PBEsol run on ScCs₂I₅ (space group No. 123), [001] axis strained by +1.5%, remaining dimensions unchanged (remark: doubtful) finished: hole mass (harmonic mean over directions) = 0.798 m_e
GLLB-SC run on B₈P₆SbAs (space group No. 38), [001] axis strained by -3.6%, remaining dimensions unchanged finished: hole mass (harmonic mean over directions) = 0.355 m_e
LDA run on Ca₅P₈ (space group No. 12) finished: hole mass (harmonic mean over directions) = 0.573 m_e
vdW-DF run on NbF₅ (space group No. 85), 1.5 GPa (remark: doubtful) finished: hole mass (harmonic mean over directions) = 8.486 m_e
WC run on AuAgCaSiTe₃Se (space group No. 1) finished: hole mass (harmonic mean over directions) = 0.567 m_e
r2SCAN run on V₂Sr₃O₈ (space group No. 5) (remark: doubtful) finished: hole mass (harmonic mean over directions) = 2.081 m_e
PBEsol run on Na₃BrI₂ (space group No. 44), using the Ag₃BrI₂ cell parameters finished: hole mass (harmonic mean over directions) = 1.480 m_e
rev-vdW-DF2 run on BiIn₅Se₉ (space group No. 8) (remark: doubtful) finished: hole mass (harmonic mean over directions) = 0.831 m_e
PBEsol+D3(BJ) run on Ga₂BeTe₄ (space group No. 82), -1% (001) biaxial strain finished: hole mass (harmonic mean over directions) = 0.226 m_e
LAK run on Cs₂SiAsP (space group No. 46) finished: hole mass (harmonic mean over directions) = 0.798 m_e
LDA run on C₅H₄P₂O₃Se₂ (space group No. 2), 2 GPa finished: hole mass (harmonic mean over directions) = 1.673 m_e
TASK run on MoWAs₂Br₂ (space group No. 156), (0001) biaxial strain, ε∥ = +2%, ε⊥ = 0 finished: hole mass (harmonic mean over directions) = 5.637 m_e
PBEsol+SOC run on FeLa₂LiO₆ (space group No. 148) (remark: not the ground state; doubtful) finished: hole mass (harmonic mean over directions) = 1.390 m_e
r2SCAN run on TiCdSi₂O₇ (space group No. 5) finished: hole mass (harmonic mean over directions) = 2.446 m_e, median energy of the optical transitions = 8.779 eV
r2SCAN+D3(BJ) run on C6H4ClNO (space group P21), at 1 GPa finished: hole mass (harmonic mean over directions) = 5.433 m_e
LDA run on Li2CdSiS2Se2 (space group Pm) finished: hole mass (harmonic mean over directions) = 0.807 m_e
PBEsol run on Au₅PS₄Cl₂ (space group No. 8) (remark: doubtful) finished: hole mass (harmonic mean over directions) = 1.077 m_e
SG4 run on InAlAgLiS₄ (space group No. 82), [001]–[100] shear strain: +2.25% (remark: doubtful) finished: hole mass (harmonic mean over directions) = 1.537 m_e
r2SCAN run on ScGaNb2O8 (space group P-1), +4.5% biaxial strain in the (010) plane finished: hole mass (harmonic mean over directions) = 1.872 m_e, energy relative to the unstrained cell = 46.26 meV/atom, mean in-plane stress, positive in tension = 14.52 GPa
BLYP run on InCs₂H₅ (space group No. 123), uniaxial [110] strain of +1% finished: hole mass (harmonic mean over directions) = 0.866 m_e
r2SCAN+D3(BJ) run on C₂H₁₈CdN₂O₁₂S₂ (space group No. 2), 1 GPa (remark: doubtful) finished: hole mass (harmonic mean over directions) = 3.837 m_e
r2SCAN run on Na3ScCl6 (space group R3), on the lattice of Na3LuCl6 (remark: doubtful) finished: hole mass (harmonic mean over directions) = 5.697 m_e
r2SCAN+D3(BJ) run on C34H44 (space group P-1), at 1 GPa (remark: doubtful) finished: hole mass (harmonic mean over directions) = 5.867 m_e
GFN1-xTB (tight binding) run on SnSi₅C₆ (space group No. 146), uniaxial [0001] strain of -3% finished: hole mass (harmonic mean over directions) = 0.905 m_e, energy relative to the unstrained cell = 13.67 meV/atom, uniaxial stress, positive in tension = -12.62 GPa